Computed values

At the HSE06-D3(BJ)//r2SCAN+rVV10 level, the reaction Hf* + 4 Cl* + 2 SMe2(g) → Hf vacancy + HfCl4(SMe2)2(g) at a top Hf atom (originally bonded to 4 O and 3 Cl) on chlorinated m-HfO2(-111), Cl areal density 9.2 × 10¹⁴ cm⁻² (surface unit cell of 1.31 nm²) (remark: not checked against measurements; includes the strain of a crowded layer; may include a rearrangement of the surface) shows an overall reaction energy, normalized per atom removed of 0.22 eV. At the r2SCAN+rVV10 level, a top In atom (originally bonded to 6 F) carrying 3 acnac (the surface has 3 F fewer; acnac = 4-iminopent-2-en-2-olate) on InF3(01-12) (1.17 nm² cell) (remark: a state may be metastable; crowded by its periodic images) shows an atomic charge of In from Bader analysis of 2.17 e, a sum of the Bader charges of the ligands of -1.61 e, an outward relaxation of the In atom of 0.28 angstrom, a minimum In-surface bond length of 2.05 angstrom and a number of remaining In–surface bonds of 3. At the ωB97X-D3(BJ) level, the gas-phase addition Mo((CH3)3CN)2(N(CH3)2)2 + HCl → Mo((CH3)3CNH)((CH3)3CN)(N(CH3)2)2Cl shows a ΔS of reaction at 1 bar and 298 K of -178.4 J/(mol K) and a change in zero-point energy on reaction of 22.2 kJ/mol. At the r2SCAN level, a Zn atom (bonded to 3 O and 1 H; to 4 O without the defect; 1.73 Å from the defect) at an O vacancy holding one H (charge -1; as H on metal; the missing O was bonded to 4 Zn; nearest metals Zn at 1.8 Å, Zn at 1.9 Å, Zn at 2.1 Å, Zn at 2.1 Å and Ga at 3.5 Å) in amorphous In-Ga-Zn-O (In:Ga:Zn = 5:1:6) (remark: such values missed their lab check; a learned potential made the glass; it may ionize in a larger cell; metals trap two of the electrons, and in HSE06 such forms are almost never as stable as charge +1) shows a ⁶⁷Zn quadrupolar coupling constant C_Q of -18.2 MHz and a η (EFG) of 0.16. At the PBEsol level, CoFe (Pm-3m) (in shear on (110) along [1-11], other stresses relaxed) shows a separation of the neighboring cobalt atoms pulled apart most when sheared to 16.2% strain of 3.089 angstrom, a separation of the neighboring cobalt atoms pulled apart most when sheared to 17.5% strain of 3.116 angstrom, a separation of the neighboring cobalt atoms pulled apart most when sheared to 19.2% strain of 3.155 angstrom and a separation of the neighboring cobalt atoms pulled apart most when sheared to 21% strain of 3.198 angstrom. At the ωB97M-V/SMD//B3LYP-D4 level, the second transition state in the aqueous cleavage of the Ge-Ge bond of Ge(OH)3-GeH3 (a cluster model of germanium) by OH⁻ with N(CH3)4⁺ (3 further explicit waters, etchant at 1 mol/L, its parts already together, associative path; at this point: Ge-Ge breaks) shows a Wiberg bond index (WBI) for the Ge-Ge bond to the departing group of 0.17, a q_IAO(central Ge) of 1.71 e and an IAO partial charge of the leaving germanium atom of -0.38 e. According to r2SCAN+rVV10, the polar Pca2₁ phase of ZrO2 with 6.25 cat.% Ba and compensating vacancies on 3.12% of O sites (uniform cation-plane-crossing switching path through Pbcm (oxygen crosses), (001) film, ε_biax = +2%, one quasirandom Zr30Ba2O62 cell) (remark: not checked against measurements) has a barrier height for polarization switching of 122.0 meV per formula unit, an E_reversed − E_initial (dopants fixed in place) of 0.1 meV per formula unit and a P_sp (half the switching charge along c) of 64.6 μC/cm². According to DLPNO-CCSD(T)/CBS//B3LYP-D4 plus ωB97M-V/SMD solvation, the aqueous reaction H2O + Cd(OH)(SeH)(H2O)2 → Cd(OH)2(H2O)2 + SeH2 (undissociated molecules at 1 mol/L in pure water, no explicit solvent) (remark: checked against only a few measurements) has a ΔG_rxn at 25 °C of 86.3 kJ/mol. At the r2SCAN level, an As dangling bond (backed by two Ga and one In) with added OH near the interface of Al2O3 on In0.5Ga0.5As(110) (0.6 Å into In0.5Ga0.5As from interface 1 (top (110) face of In0.5Ga0.5As, in contact with Al2O3)) (remark: one site in one model; one charge is only metastable; a lower structure may be missing; the passivant also bonds to other atoms; the passivant doesn't stay bonded at the defect; the defect moves or rebonds away from this site; a nearby site is lower; a lower state of another sort isn't counted; its depth differs with its charge; the same calculation in HSE06 missed its lab check) shows a thermodynamic charge-state transition energy (0/-1) from the valence band top of In0.5Ga0.5As of -0.55 eV. At the TASK on r2SCAN geometries level, Zn-site-doped ZnO (P63mc, [Ce]/([Ce]+[Zn]) = 2.78%, N_Ce = 1.2×10²¹ cm⁻³) (periodic array of neutral dopants, undoped r2SCAN lattice, site symmetry m, no SOC) (remark: not checked against measurements; another form is close in energy, and other methods may prefer it) shows a net magnetic moment per dopant of 0.98 Bohr magnetons, a Ce magnetic moment of 0.89 Bohr magnetons and a magnetic moment on the nearest neighbors of Ce of -0.04 Bohr magnetons. At the r2SCAN+rVV10 level, the band of the antisymmetric deformation of CH3 bonded to N (the higher in wavenumber of 2 such; 2 modes per cell) at the reacting site after the step SiMe3(NMe2) → SiMe3* + NMe2* on clean (111) surface of rhodium (1.0 nm² supercell) (remark: not checked against measurements; the product may have lower forms) shows an infrared intensity I_⊥ (per cell, field perpendicular to the surface plane) of 1.7 km/mol. According to r2SCAN-D4/SMD//B3LYP-D4, the aqueous cleavage of the Ge-O bond of Ge(OH)3-OSiH3 (a cluster model of SiGe's oxide) by acid hydrolysis with H3O⁺ (2 further explicit waters, etchant at 1 mol/L, associative path) (remark: this method missed its lab check; the change with temperature is unreliable; probably too high, as the hydronium must stay beside the bond) has a log10 of the Eyring rate constant per bond (s⁻¹) at 80 °C and 1 M etchant of 3.8 and a log10 of the Eyring rate constant per bond (s⁻¹) at 160 °C and 1 M etchant of 3.7.